## α-cristobalite SiO2(101) with 4.9 single silanols per nm², etch step (*O)3SiCl + H2O(g) → (*O)3Si(OH) + HCl(g) (H2O replacing Cl), 1.63 nm² cell
r2SCAN+rVV10 results
Si-O distance at the transition state (a bond that the reaction forms): 1.77 Å
Cl-H distance at the transition state (a bond that the reaction forms): 2.05 Å
scissile O–H bond length in the transition structure: 0.99 Å
scissile Si–Cl bond length in the transition structure: 2.52 Å